Computed values

HSE06 run on B2 C2 Ca1 (I4/mcm), Li_Ca finished: ε(-1/0) − Ev = 0.02 eV, Ec − ε(-1/0) = 0.97 eV
r²SCAN with HSE06 band edges run on Mg4CdS5 (I-4m2), S vacancy, site 4f at 0 0.5 0.05, in the growth that favours it most finished: formation energy at the VBM for charge state +2 = -1.44 eV, formation energy at the VBM for charge state +1 = 0.50 eV, formation energy at the VBM for charge state 0 = 1.83 eV, formation energy at the VBM for charge state -1 = 5.55 eV, formation energy at the VBM for charge state -2 = 9.59 eV